First-principles data

[r2SCAN+DMFT at 600 K with a fixed double counting] C4FeSc3 (Immm): resistivity change with the assumed scattering rate scaled by 0.1 = 83 %
[PBEsol+DMFT at 300 K] MnO6RuSr2 (I4/m), double counting: following, bands: pbesol, kelvin: 300: resistivity change with the assumed scattering rate scaled by 0.1 = 17 %, electronic contribution to the thermal conductivity of the paramagnetic phase at 300 K (DMFT) = 0.6 W m-1 K-1
[r2SCAN+DMFT at 600 K with J = 0.65 eV and a fixed double counting] AsMn3 (Cmcm), j: 0.65, double counting: fixed, bands: r2scan, kelvin: 600: resistivity change with the assumed scattering rate scaled by 0.1 = 0.00 %, S²σ (paramagnetic, DMFT, T = 600 K) = 0.0 μW/(cm K²), electronic contribution to the thermal conductivity of the paramagnetic phase at 600 K (DMFT) = 7.4 W m-1 K-1
[PBEsol+DMFT at 600 K with a fixed double counting] Mn3Pd5 (Cmmm), double counting: fixed, bands: pbesol, kelvin: 600: resistivity change with the assumed scattering rate scaled by 0.1 = 23 %, S²σ (paramagnetic, DMFT, T = 600 K) = 8.2 μW/(cm K²), electronic contribution to the thermal conductivity of the paramagnetic phase at 600 K (DMFT) = 16.2 W m-1 K-1
[r2SCAN+DMFT at 600 K with a fixed double counting] Dy3Ga6Pt5 (Immm), double counting: fixed, bands: r2scan, kelvin: 600: resistivity change with the assumed scattering rate scaled by 0.1 = 88 %
[r2SCAN+DMFT at 600 K with a fixed double counting] C1b MnPtSb: resistivity change with the assumed scattering rate scaled by 0.1 = 5 %, S²σ (paramagnetic, DMFT, T = 600 K) = 1.2 μW/(cm K²), electronic thermal conductivity at 600 K from DMFT = 8.9 W m-1 K-1
[r2SCAN+DMFT at 600 K with a fixed double counting] XA-type CoFe2Si: resistivity change with the assumed scattering rate scaled by 0.1 = 3 %, S²σ (paramagnetic, DMFT, T = 600 K) = 5.4 μW/(cm K²), electronic contribution to the thermal conductivity of the paramagnetic phase at 600 K (DMFT) = 8.6 W m-1 K-1
[r2SCAN+DMFT at 600 K with a fixed double counting] AuBe5-type ZrNi5 (F-43m): resistivity change with the assumed scattering rate scaled by 0.1 = 74 %
[r2SCAN+DMFT at 600 K with a fixed double counting] Fe4Pt5 (I4/mmm): resistivity change with the assumed scattering rate scaled by 0.1 = 7 %, S²σ (paramagnetic, DMFT, T = 600 K) = 1.7 μW/(cm K²), electronic contribution to the thermal conductivity of the paramagnetic phase at 600 K (DMFT) = 18.5 W m-1 K-1
[r2SCAN+DMFT at 600 K with a fixed double counting] AlCo2Zr (Fm-3m): resistivity change with the assumed scattering rate scaled by 0.1 = 44 %, electronic contribution to the thermal conductivity of the paramagnetic phase at 600 K (DMFT) = 12.7 W m-1 K-1
[r2SCAN+DMFT at 600 K with J = 1.2 eV and a fixed double counting] CoFeSi (Pnma), j: 1.2, double counting: fixed, bands: r2scan, kelvin: 600: resistivity change with the assumed scattering rate scaled by 0.1 = 5 %, S²σ (paramagnetic, DMFT, T = 600 K) = 0.0 μW/(cm K²), electronic contribution to the thermal conductivity of the paramagnetic phase at 600 K (DMFT) = 10.0 W m-1 K-1
[r2SCAN+DMFT at 600 K] MgO4Ru (P2_1/c), double counting: following, bands: r2scan, kelvin: 600: resistivity change with the assumed scattering rate scaled by 0.1 = 31 %, S²σ (paramagnetic, DMFT, T = 600 K) = 0.2 μW/(cm K²), electronic contribution to the thermal conductivity of the paramagnetic phase at 600 K (DMFT) = 3.5 W m-1 K-1